First-principles data

- Ge vacancy defect near the (001) Ge/HfO2 interface, in Ge, d = 3.2 Å from interface 1 (top Ge(001) face/HfO2), site CN = 4 (Ge): HSE06 (remark: one site in one model; this method missed its lab check) A_iso(73Ge) of the atom with the highest spin population, q = -1 -168.4 MHz
- ZrSiO4 in No. 141, Zr-site Mo: DD-RSH-CAM nearest-neighbor Mo-O distance (charge state -1) 2.09 angstrom, off-center displacement of Mo (charge state -1) 0.35 angstrom, nearest-neighbor Mo-O distance (charge state -2) 2.20 angstrom, off-center displacement of Mo (charge state -2) 0.02 angstrom
- near-interface interstitial O atom in the Al2O3-on-GaN(0001) stack, 5.1 Å deep in amorphous Al2O3, from the N-face GaN(000-1) interface (no. 2), bonded to 2 Al and 1 O (charge 0) or to 3 Al (charge -2): HSE06 (remark: one site in one model; a metastable level; the defect moves or rebonds away from this site; its depth differs with its charge; this method missed its lab check) ε(0/-1) − E_VBM, GaN 1.51 eV, trap depth below the GaN conduction band edge, 0/-1 transition 1.70 eV, 0/-1 CTL referenced to the VBM of amorphous Al2O3 2.41 eV, thermodynamic transition level (0/-1), energy below the conduction band minimum of amorphous Al2O3 3.02 eV, ε(-1/-2) − E_VBM, GaN 0.96 eV, trap depth below the GaN conduction band edge, -1/-2 transition 2.25 eV
- Si2N2O in Cmc21, C migration by the interstitial mechanism, path: the lowest for long-range travel, charge 0: r2SCAN (remark: a rival form or path lies close; not checked against measurements) lowest principal value of the migration dipole tensor, P_saddle − ⟨P_ground⟩ with the ground state averaged over its orientations (positive when it dilates the lattice) -2.5 eV, intermediate principal component of the activation elastic dipole, saddle point minus orientation-averaged ground state (positive if it expands the crystal) 1.4 eV, largest eigenvalue of ΔPij = Pij(saddle) − ⟨Pij(ground state)⟩ averaged over orientations (positive for lattice expansion) 10.0 eV